DFT results

| compound | space group | theory | result |
|---|---|---|---|
| CaSi₂B₂O₈ | P1̄ | DFT-r2SCAN | 3p-projected electron count per Si site in the occupied bands 0.9; VBM-referenced center of mass of the occupied Si 3p partial DOS -5.79 eV; 2p-projected electron count per B site in the occupied bands 1.1; VBM-referenced center of mass of the occupied B 2p partial DOS -5.75 eV; 2p-projected electron count per O site in the occupied bands 5.0; VBM-referenced center of mass of the occupied O 2p partial DOS -3.44 eV |
| LiTbGe | P-62m | DFT-r2SCAN | Vzz at the Li nucleus 0.05 ×10²¹ V/m²; quadrupole asymmetry parameter for lithium 0.18; size of the Li NMR quadrupolar coupling CQ 0.044 MHz; frequency of the uppermost Li NQR line 0.022 MHz |
| RbGeON | Pca21 | r²SCAN shifted to the HSE06 gap | na(589 nm) 1.87; refractive index n along [010] at λ = 589 nm 1.86; refractive index nc at 589 nm 1.90 |
| W₂RhB₂ | P4/mbm | DFT-r2SCAN | Fermi-level DOS including spin-orbit effects 0.34 per eV per atom; cohesion energy calculated with SO coupling 6.84 eV per atom |
| CaPd₂In₂ | P2₁/m | DFT-r2SCAN | unscreened intraband plasma energy 4.79 eV; minimum unscreened ħω_p over polarizations 3.65 eV; lowest bulk plasmon energy 11.12 eV; −ε1/ε2 at 633 nm 0.54; αs (opaque sample) 38 %; T_vis of a 10 nm film 38 % |
| CaLaON | Pbcm | DFT-r2SCAN | size of the La NMR quadrupolar coupling CQ 68.2 MHz; frequency of the uppermost La NQR line 13.7 MHz; Vzz at the O nucleus 1.72 ×10²¹ V/m²; quadrupole asymmetry parameter for oxygen 0.31; size of the O NMR quadrupolar coupling CQ 1.06 MHz; frequency of the uppermost O NQR line 0.313 MHz |
| AgZn₈Ga₆ | R3̄ | DFT-r2SCAN | bulk resistivity times mean free path along the axis where the product is largest 13.0 ×10⁻¹⁶ Ω m² |
| K3AgCo2F9 | C2/m | r²SCAN+U | dNN(Co–F) 1.97 Å; dNN(Ag–F) 2.13 Å; dNN(K–F) 2.79 Å |
| ZnMnCr4Te8 | F-43m | r²SCAN+rVV10 shifted to the HSE06 gap | direct absorption coefficient at 589 nm 35 per μm; limiting efficiency of a 0.5-micrometre-thick solar cell based on the direct absorption spectrum 3.3 % |
| Y₆Cu₅Ga | Cmmm | DFT-r2SCAN | plasma energy ħω_p 3.46 eV; √⟨v_F²⟩ 4.32 ×10⁵ m/s; ρ0 × λ 18.6 ×10⁻¹⁶ Ω m²; ωp,min 3.28 eV; ωp,max 3.64 eV; ρ0λ along the best axis 17.0 ×10⁻¹⁶ Ω m² |
| CuCoF4 | I4/mcm | r²SCAN+U | 3d-projected electron count per Cu site in the occupied bands 9.1; VBM-referenced center of mass of the occupied Cu 3d partial DOS -1.61 eV; 3d-projected electron count per Co site in the occupied bands 7.1; VBM-referenced center of mass of the occupied Co 3d partial DOS -2.35 eV; 2p-projected electron count per F site in the occupied bands 5.7; VBM-referenced center of mass of the occupied F 2p partial DOS -3.97 eV |
| Sr2ScInTe5 | Cmc21 | r²SCAN + spin-orbit coupling | valence-band spin splitting 0.00 meV; VB spin-splitting coefficient α 0.12 eV Å; magnitude of the conduction-band spin splitting 0.00 meV; SOC-induced spin-splitting parameter α (conduction band) 0.14 eV Å |
| MgGeS₃ | P2₁/c | r²SCAN+rVV10 shifted to the HSE06 gap | refractive index n along [010] at λ = 589 nm 2.23; index of refraction at 589 nm for light polarized 25° from the c-axis 2.24; RI at 589 nm (vibration direction 29° from a) 2.27 |
| V₄ZnGeN₂ | P6̄m2 | DFT-r2SCAN | average partial charge on vanadium by Bader partitioning 1.23 e; average partial charge on zinc by Bader partitioning -0.59 e; average partial charge on germanium by Bader partitioning -0.81 e; average partial charge on nitrogen by Bader partitioning -1.76 e |
| Ta₂MoTe₆ | C2/m | DFT-HSE06 | calculated bandgap energy 0.00 eV |
| NbCo₂Ru | P4/mmm | DFT-r2SCAN | 4d-projected electron count per Nb site in the occupied bands 4.3; occupied Nb 4d band centre relative to EF -3.07 eV; 3d-projected electron count per Co site in the occupied bands 7.7; occupied Co 3d band centre relative to EF -2.54 eV; 4d-projected electron count per Ru site in the occupied bands 7.4; occupied Ru 4d band centre relative to EF -2.92 eV |
| SrPd₂P₄ | Fddd | DFT-r2SCAN | plasma energy ħω_p 3.23 eV; √⟨v_F²⟩ 4.54 ×10⁵ m/s; ρ0 × λ 22.8 ×10⁻¹⁶ Ω m²; ωp,min 2.80 eV; ωp,max 3.56 eV; ρ0λ along the best axis 18.2 ×10⁻¹⁶ Ω m² |
| Y₂FeIr₄Ge₃ | P4̄m2 | DFT-r2SCAN | plasma energy ħω_p 2.15 eV; √⟨v_F²⟩ 2.59 ×10⁵ m/s; ρ0 × λ 30.1 ×10⁻¹⁶ Ω m²; ωp,min 1.65 eV; ωp,max 2.36 eV; ρ0λ along the best axis 25.5 ×10⁻¹⁶ Ω m² |
| LiCaSnN | I4mm | DFT-HSE06 | calculated bandgap energy 0.00 eV |
| Hf₂NiRuSb₂ | I4̄2d | DFT-r2SCAN | energy spacing of the two uppermost valence bands 0.12 eV |
| MgNiIn | P2₁/m | DFT-r2SCAN | dNN(Ni–In) 2.53 Å; dNN(Mg–Ni) 2.62 Å |
| RbPbMn2Cl8 | P-3 | r²SCAN+U+rVV10 | effective mass of electrons 0.82 m_e |
| Bi₂(SO₄)₃ (bismuth sulfate) | P2₁/c | DFT-HSE06 | calculated minimum vertical gap between the valence and conduction bands 5.73 eV; calculated energy gap including spin-orbit interaction 4.51 eV; calculated smallest same-k valence-to-conduction gap with SOC 4.60 eV |
| Mg₅AgIn₆ | Immm | DFT-r2SCAN | σ_abs/V for a small spherical nanoparticle in water at λ = 400–700 nm 5.6 μm²/μm³; σ_abs/V for a small spherical nanoparticle in water at λ = 700–1350 nm 2.9 μm²/μm³ |